DFT results

[HSE] Pt4Si (100) (space group P4/nmm, no. 129), film 5.9 angstroms in thickness (remark: doubtful: it includes the strain energy of another functional's geometry): surface energy per unit area = 1.86 J/m2
[GGA-PBEsol] SnSi2Ge3 (110) (space group C2/m, no. 12), H-capped slab of thickness 7.9 Å: surface formation energy with respect to the bulk and H2 molecules = 0.249 J/m2
[HSE] CdHgTe2 (space group P3m1, no. 156), thallium incorporated on the mercury sublattice, on 1 of 9 sublattice sites: highest spin magnetic moment among all atomic sites = 0.087 Bohr magnetons
[HSE06@PBE] MgHgBeS3 (space group P3m1): computed lowest direct bandgap = 2.258 eV
[HISS] AuAlSeS (space group Cm, no. 8): VRH shear modulus G = 30.37 GPa, modulus of elasticity (Hill average) = 81.08 GPa, largest normal-mode wavenumber at the simulation cell's Brillouin-zone center = 455.7 1/cm, mixing energy relative to AuAlS2 and AuAlSe2 in the R-3m structure = 6.846 meV per atom, isotropic Poisson ratio (VRH) = 0.335, isotropic aggregate V_P = 4.284 km/s
[GGA-PBEsol] tetragonal pentavanadium trisilicide: enthalpy of formation = -0.64 eV/atom; vs measured: formation enthalpy = -395 kJ/mol, or -0.512 eV/atom
[HSE] Ru5Rh (space group P-6m2), neutral Ru vacancy (site 1 of 3), 54-atom cell, Rh-rich (remark: doubtful: it includes the strain energy of another functional's geometry): defect formation energy = 3.20 eV
[r²SCAN] Mg3Y3Au2Ga (space group P-62m): DOS near E_F (about ±0.4 eV) = 0.599 states/eV per atom